Calculated properties

* CdC4N2H4Cl2 (No. 12): r2SCAN+rVV10 dNN(C–H) 1.08 Å, dNN(C–N) 1.33 Å, dNN(Cd–N) 2.38 Å, dNN(Cd–Cl) 2.62 Å
* HfIrCuSn (No. 216): r2SCAN dNN(Hf–Cu) 2.79 Å, dNN(Ir–Sn) 2.79 Å
* ZrTa2Ru3 (No. 123): r2SCAN dNN(Ta–Ru) 2.65 Å, dNN(Zr–Ru) 2.94 Å
* TlPHS3 (No. 12): r2SCAN dNN(H–S) 1.64 Å, dNN(P–S) 1.98 Å, dNN(Tl–S) 3.28 Å
* CaFePN (No. 129): r2SCAN dNN(P–N) 1.64 Å, dNN(Fe–P) 2.24 Å, dNN(Ca–N) 2.38 Å
* KCaRhCl6 (No. 163): r2SCAN+rVV10 dNN(Rh–Cl) 2.36 Å, dNN(Ca–Cl) 2.72 Å, dNN(K–Cl) 3.06 Å
* Eu4Re6O19 (No. 197): r2SCAN dNN(Re–O) 1.95 Å, dNN(Eu–O) 2.36 Å
* ordered SrMg0.5Zn1.5 (No. 44): r2SCAN Zn–Zn nearest-neighbor distance 2.54 Å, dNN(Mg–Zn) 2.74 Å, dNN(Sr–Zn) 3.40 Å